Calculated properties

[r2SCAN+rVV10 with independent particles and r2SCAN+rVV10's gap] wurtzite ZnTe in No. 186: high-frequency dielectric constant ε_∞ in the independent-particle approximation = 7.94, spread in the absorption edge across light polarizations = 0.11 eV [expt.: ZnTe (sphalerite, F-43m): electronic permittivity = 7.28]
[r2SCAN+rVV10 with independent particles and HSE06's gap] orthorhombic rubidium gold sulfide RbAuS in No. 63, gap: HSE06, wavelength: 589, thickness: 500: high-frequency dielectric constant ε_∞ in the independent-particle approximation = 4.67
[an independent-particle absorption spectrum (r2SCAN, shifted to HSE06's gap)] rhombohedral rubidium potassium beryllium arsenide Rb2K2BeAs2 in No. 166: high-frequency dielectric constant ε_∞ in the independent-particle approximation = 4.74, spread in the absorption edge across light polarizations = 0.07 eV, calculated absorption onset relative to the band gap = 0.90 eV
[r2SCAN+rVV10 with independent particles and HSE06's gap] orthorhombic Cd2SnO4: high-frequency dielectric constant ε_∞ in the independent-particle approximation = 4.29, spread in the absorption edge across light polarizations = 0.41 eV, theoretical maximum solar cell efficiency for a film 500 nm thick = 5.6 %, absorption coefficient at 589 nm = 0.00 per μm
[r2SCAN with independent particles and HSE06's gap] tetragonal Ca11 O18 S1 Si4 in No. 139: high-frequency dielectric constant ε_∞ in the independent-particle approximation = 3.05, Abbe number = 42.7, spread in the absorption edge across light polarizations = 0.26 eV, absorption coefficient at 589 nm = 0.00 per μm
[r2SCAN with independent particles and HSE06's gap] tetragonal lithium calcium niobium nitride LiCa3NbN4 in No. 88: high-frequency dielectric constant ε_∞ in the independent-particle approximation = 5.03, Abbe number = 11.9, spread in the absorption edge across light polarizations = 0.25 eV, theoretical maximum solar cell efficiency for a film 500 nm thick = 3.8 %, absorption coefficient at 589 nm = 0.00 per μm
[r2SCAN with independent particles and r2SCAN's gap] monoclinic magnesium cadmium tin phosphide MgCdSn2P4 in No. 7: high-frequency dielectric constant ε_∞ in the independent-particle approximation = 9.34, spread in the absorption edge across light polarizations = 0.12 eV
[r2SCAN with independent particles and r2SCAN's gap] Sr6N2Te3 in I4/mmm: high-frequency dielectric constant ε_∞ in the independent-particle approximation = 6.03, spread in the absorption edge across light polarizations = 0.33 eV
[r2SCAN with independent particles and r2SCAN's gap] BaGaGeH in P3m1: high-frequency dielectric constant ε_∞ in the independent-particle approximation = 15.67, spread in the absorption edge across light polarizations = 0.69 eV
[r2SCAN+rVV10 with independent particles and HSE06's gap] tetragonal cesium indium telluride CsInTe2 in No. 140, gap: HSE06, wavelength: 589, thickness: 500: high-frequency dielectric constant ε_∞ in the independent-particle approximation = 6.23
[an independent-particle absorption spectrum (r2SCAN+rVV10, shifted to HSE06's gap)] c-Na3PSe4: high-frequency dielectric constant ε_∞ in the independent-particle approximation = 5.13, IPA birefringence Δn(0) in the static limit = 0.000, index of refraction n(λ → ∞) at the independent-particle level = 2.26, spread in the absorption edge across light polarizations = 0.00 eV, calculated absorption onset relative to the band gap = 1.21 eV
[r2SCAN+rVV10 with independent particles and HSE06's gap] defect chalcopyrite ZnIn2Te4: high-frequency dielectric constant ε_∞ in the independent-particle approximation = 8.62, spread in the absorption edge across light polarizations = 0.08 eV, theoretical maximum solar cell efficiency for a film 100 nm thick = 17.1 %, absorption coefficient at 589 nm = 3.48 per μm
[r2SCAN+rVV10 with independent particles and r2SCAN+rVV10's gap] rhombohedral lithium indium selenide LiInSe2 in No. 166: high-frequency dielectric constant ε_∞ in the independent-particle approximation = 7.89, spread in the absorption edge across light polarizations = 0.06 eV
[r2SCAN+rVV10 with independent particles and r2SCAN+rVV10's gap] trigonal Ba3 Br1 N1 O1 in No. 156: high-frequency dielectric constant ε_∞ in the independent-particle approximation = 5.09, spread in the absorption edge across light polarizations = 0.32 eV
[r2SCAN with independent particles and HSE06's gap] hexagonal potassium niobium oxide KNbO2 in No. 194, gap: HSE06, wavelength: 589, thickness: 500: high-frequency dielectric constant ε_∞ in the independent-particle approximation = 7.36
[r2SCAN+rVV10 with independent particles and HSE06's gap] triclinic Br2 Cl4 Ti1 in No. 1: high-frequency dielectric constant ε_∞ in the independent-particle approximation = 4.00, spread in the absorption edge across light polarizations = 0.98 eV, theoretical maximum solar cell efficiency for a film 500 nm thick = 16.1 %, absorption coefficient at 589 nm = 0.00 per μm
[r2SCAN+rVV10 with independent particles and r2SCAN+rVV10's gap] tetragonal In3 Li1 P2 S2 in No. 115: high-frequency dielectric constant ε_∞ in the independent-particle approximation = 7.39, spread in the absorption edge across light polarizations = 0.20 eV
[r2SCAN+rVV10 with independent particles and HSE06's gap] monoclinic Cl1 I2 K1 in No. 10, gap: HSE06, wavelength: 589, thickness: 500: high-frequency dielectric constant ε_∞ in the independent-particle approximation = 4.37
[an independent-particle absorption spectrum (r2SCAN+rVV10, shifted to HSE06's gap)] orthorhombic rubidium tin fluoride RbSnF3 in No. 59: high-frequency dielectric constant ε_∞ in the independent-particle approximation = 2.69, spread in the absorption edge across light polarizations = 0.87 eV, calculated absorption onset relative to the band gap = 0.18 eV
[r2SCAN with independent particles and HSE06's gap] KMoSbO6 in Ima2: high-frequency dielectric constant ε_∞ in the independent-particle approximation = 3.79, Abbe number = 19.3, spread in the absorption edge across light polarizations = 0.12 eV, absorption coefficient at 589 nm = 0.00 per μm
[r2SCAN with independent particles and optB86b-vdW's gap] orthorhombic Br2 I2 Ta1 in No. 71: high-frequency dielectric constant ε_∞ in the independent-particle approximation = 7.31
[r2SCAN+rVV10 with independent particles and HSE06's gap] orthorhombic Cl1 Ga1 Te1 in No. 58: high-frequency dielectric constant ε_∞ in the independent-particle approximation = 5.88, Abbe number = 10.2, spread in the absorption edge across light polarizations = 0.21 eV, theoretical maximum solar cell efficiency for a film 500 nm thick = 2.8 %, absorption coefficient at 589 nm = 0.00 per μm
[r2SCAN+rVV10 with independent particles and HSE06's gap] Na2Zn2AsP in P-6m2: high-frequency dielectric constant ε_∞ in the independent-particle approximation = 8.38, spread in the absorption edge across light polarizations = 1.19 eV, theoretical maximum solar cell efficiency for a film 500 nm thick = 27.3 %, absorption coefficient at 589 nm = 3.72 per μm
[r2SCAN+rVV10 with independent particles and HSE06's gap] Cs2AgSbCl6 double perovskite, gap: HSE06, wavelength: 589, thickness: 500: high-frequency dielectric constant ε_∞ in the independent-particle approximation = 4.28